Computed values

DFT-PBE predicts that hexagonal diamond silicon(112̄0) surface in P6₃/mmc (film thickness: 11.5 Å, termination: H) has a computed minimum direct energy gap of 1.431 eV. In the lab, bulk Si (Fd-3m) shows a smallest direct gap of 3.38 eV (298 K, approximate, transition at zone centre, electromodulation reflectance).
HSE06@PBE gives a sheet of As2SSe2 in Cm (2 layers) a computed minimum direct energy gap of 1.440 eV.
HSEsol predicts that geikielite (magnesium titanate) in R3̄ has a computed minimum direct energy gap of 5.295 eV. Experimentally, it has a band gap of 3.7 eV (298 K).
PBE0@PBE gives WZ aluminum arsenide(112̄0) surface (4.0 Å thick film) a computed minimum direct energy gap of 3.516 eV. As measured, bulk AlAs (zincblende, F-43m) has a smallest direct gap of 3.14 eV (300 K, transmission).